Simulation summary

C₁₆H₁₂O₅S in P1̄; r2SCAN+rVV10; Bader volume averaged over C sites 10.1 Å³; Bader volume averaged over H sites 6.4 Å³; Bader volume averaged over O sites 15.9 Å³; Bader volume averaged over S sites 6.8 Å³
Nb₂Mo in I4/mmm; r²SCAN; DOS(EF) 0.85 per eV per atom
Y₆GaAl₅ in Cmmm; r²SCAN; Y 4d PDOS per atom integrated over occupied states 2.2; occupied Y 4d band centre relative to EF -2.18 eV; Ga 4s PDOS per atom integrated over occupied states 1.2; occupied Ga 4s band centre relative to EF -6.59 eV; Ga 4p PDOS per atom integrated over occupied states 2.2; occupied Ga 4p band centre relative to EF -2.26 eV
SrAl12 in I4/mmm; r²SCAN; volume per atom 18.1 Å³/atom
Ba2ZnIn3Al4 in P-4m2; r²SCAN; In 5p PDOS per atom integrated over occupied states 2.5; occupied In 5p band centre relative to EF -2.78 eV; Al 3p PDOS per atom integrated over occupied states 2.4; occupied Al 3p band centre relative to EF -2.74 eV
Sc₄N₂Te₃ in Pnma; r²SCAN; Bader volume averaged over Sc sites 11.3 Å³; Bader volume averaged over N sites 17.1 Å³; Bader volume averaged over Te sites 41.6 Å³
BeCdSi₂As₄ in I4̄; r2SCAN shifted to the HSE06 gap; no(589 nm) 3.73; refractive index for 589 nm light polarised parallel to the c-axis 3.90
La₃PTe₂ in P3̄m1; r2SCAN+rVV10; CIELAB lightness L* 51; CIELAB a* -5; colour coordinate b* -12; CIE 1976 a,b chroma 13
Mg4HfZn5 in P4/mmm; r²SCAN; hyperbolic bandwidth 0.00 eV; mean interband ε″ (800–2500 nm) 73
La₄SbP₃ in Pmmm; r2SCAN+rVV10; ΔHf -1.70 eV atom⁻¹
K₂TlSeS in P2₁/m; r2SCAN+rVV10; Tl 6s projected DOS at the Fermi level (states/eV per Tl atom) 0.13; Tl 6p projected DOS at the Fermi level (states/eV per Tl atom) 0.052; Se 4p projected DOS at the Fermi level (states/eV per Se atom) 0.20; S 3p projected DOS at the Fermi level (states/eV per S atom) 0.076
β-NaFeO2-type cadmium germanium nitride; r²SCAN; Cd 4d PDOS per atom integrated over occupied states 10; occupied Cd 4d band center relative to the valence band maximum -7.07 eV; Ge 4s PDOS per atom integrated over occupied states 1.0; occupied Ge 4s band center relative to the valence band maximum -10.68 eV; Ge 4p PDOS per atom integrated over occupied states 1.2; occupied Ge 4p band center relative to the valence band maximum -4.23 eV
Fr₂NpO₂Br₄ in P2₁/c; r2SCAN+rVV10; energy above the convex hull 0.0 meV per atom; mass per unit volume 5.66 g/cm^3; E_form (SOC) -2.175 eV atom⁻¹
FeSnIrO₆ in P3̄1c; r2SCAN+U; Fe 3d PDOS per atom integrated over occupied states 5.6; occupied Fe 3d band centre relative to EF -6.96 eV; Sn 5s PDOS per atom integrated over occupied states 0.6; occupied Sn 5s band centre relative to EF -7.23 eV; Sn 5p PDOS per atom integrated over occupied states 0.8; occupied Sn 5p band centre relative to EF -5.47 eV
Ba2MgIn2P4 in C2/m; r2SCAN+rVV10 shifted to the HSE06 gap; calculated absorption onset relative to the band gap 0.73 eV; E_onset (direct absorption, α = 10/μm) 2.53 eV; α_dir(589 nm) 8.0 per μm; ideal PCE at 0.5 μm absorber thickness (direct transitions only) 14.7 %
Cs₂HfCl₂F₄ in C2/m; r2SCAN+rVV10; Hf–F nearest-neighbor distance 1.99 Å; Hf–Cl nearest-neighbor distance 2.49 Å; Cs–F nearest-neighbor distance 3.12 Å
SrCa₄Rh in Immm; r²SCAN (remark: elastically unstable); C44 -8.1 GPa; C55 12.3 GPa; C66 1.4 GPa
2H-tungsten diselenide; r2SCAN+rVV10; Bader volume averaged over W sites 14.2 Å³; Bader volume averaged over Se sites 23.9 Å³
Sc₄GeC₂ in Cmcm; r²SCAN; Sc–C nearest-neighbor distance 2.26 Å; Sc–Ge nearest-neighbor distance 2.73 Å
Sr2Pd3Ge4Si in P-4m2; r²SCAN; ΔHf -0.58 eV atom⁻¹
Fe₂Pt₃Au in P4/mmm; r²SCAN; logarithmic derivative of the magnetic moment with respect to volume 0.39; bulk modulus of elasticity 206 GPa
C₈H₆ClFO₃ in P2₁; r2SCAN+rVV10; C 2p PDOS per atom integrated over occupied states 2.5; occupied C 2p band center relative to the valence band maximum -4.86 eV; H 1s PDOS per atom integrated over occupied states 0.6; occupied H 1s band center relative to the valence band maximum -6.01 eV; O 2p PDOS per atom integrated over occupied states 4.6; occupied O 2p band center relative to the valence band maximum -4.27 eV
yttrium pentaphosphate in P1; r2SCAN+SOC; VB spin splitting 0.00 meV; energy separation of the spin-split conduction bands 0.00 meV
Ce3(BO3)2Cl3 in P63/m; HSE06; magnitude of the largest Ce magnetic moment within atomic spheres 0.95 μB